Computed values

At the HSE06 level, Zn replacing Al (ZnAl) in sapphire (aluminum(III) oxide) (charge +1, spin 1, about C3 symmetry, nucleus: Al with 6 O at 1.84 to 1.99 Å, 1.99 Å from the atom with the most spin) (remark: the isotropic part lacks core polarization) shows a ²⁷Al isotropic hyperfine coupling constant of -7.98 MHz and an axial part b of the aluminum-27 hyperfine interaction (A∥ = A_iso + 2b) of 0.18 MHz.
At the PBEsol on HSE06 geometries level, the O–vacancy complex (ON–VAl) in 2H-aluminium nitride (charge 0, spin 1, about Cs symmetry, nucleus: Al with 4 N at 1.87 to 1.89 Å, 1.87 Å from the atom with the most spin, mean of 2 alike, the higher in isotropic coupling's size of 2 such) (remark: the isotropic part lacks core polarization) shows a ²⁷Al isotropic hyperfine coupling constant of -11.3 MHz and an axial part b of the aluminum-27 hyperfine interaction (A∥ = A_iso + 2b) of 0.57 MHz.